Calculated properties

bare Ir(111), surface Ir atom (bonded to 9 Ir, and to Cl of the adsorbate; level with the adsorbate-free surface's top heavy atom; one of 4 alike) beside reacted SiMe2Cl2 (split into C2H6ClSi (on Ir) and Cl (on Ir)), coverage 0.98 per nm² by r2SCAN on r2SCAN+rVV10 geometries (remark: other products may be lower) -> Bader charge on Ir in the ground state 0.04 e, Bader atomic charge q(Ir) in the core-hole final state, hole charge counted -0.11 e, difference between the highest and lowest initial-state Ir 4f7/2 shifts of like atoms 0.10 eV